When tetragonal Be2SnSiAs4 [I-4, No. 82] is calculated with r²SCAN+rVV10, the crystal density is 4.73 g cm⁻³, the energy relative to competing phases is 14 meV atom⁻¹ and the cohesive energy per atom is 3.79 eV/atom.
We ran r²SCAN on ZrCu2P2 [P-3m1] and found that its crystal density is 6.04 g cm⁻³, its energy relative to competing phases is -79 meV atom⁻¹, its cohesive energy per atom is 4.83 eV/atom and its Fermi-level density of states is 0.11 per eV per atom.
We ran r²SCAN+rVV10 on Sr11Bi10 [Immm] and found that its crystal density is 6.71 g cm⁻³, its energy relative to competing phases is -18 meV atom⁻¹, its cohesive energy per atom is 3.30 eV/atom and its Fermi-level density of states is 0.19 per eV per atom.
When tetragonal NiRh3Zn4 [P4/mmm, No. 123] is calculated with r²SCAN, the crystal density is 10.12 g cm⁻³, the energy relative to competing phases is 4 meV atom⁻¹, the cohesive energy per atom is 3.73 eV/atom and the Fermi-level density of states is 0.42 per eV per atom.
When tetragonal Fe5Ni4 [I4/mmm, No. 139] is calculated with r²SCAN, the crystal density is 8.37 g cm⁻³, the energy relative to competing phases is 43 meV atom⁻¹, the cohesive energy per atom is 4.71 eV/atom and the Fermi-level density of states is 0.43 per eV per atom.
When tetragonal TiMnPt2 [P4/mmm, No. 123] is calculated with r²SCAN, the crystal density is 13.57 g cm⁻³, the energy relative to competing phases is 5 meV atom⁻¹, the cohesive energy per atom is 5.70 eV/atom and the Fermi-level density of states is 0.38 per eV per atom.
We ran r²SCAN on tetragonal Sc2Rh3Au3 [P4mm, No. 99] and found that its crystal density is 12.68 g cm⁻³, its energy relative to competing phases is 7 meV atom⁻¹, its cohesive energy per atom is 5.03 eV/atom and its Fermi-level density of states is 0.74 per eV per atom.
When cubic SrMgCu4 [F-43m, No. 216] is calculated with r²SCAN, the crystal density is 6.13 g cm⁻³, the energy relative to competing phases is 89 meV atom⁻¹, the cohesive energy per atom is 3.19 eV/atom and the Fermi-level density of states is 0.68 per eV per atom.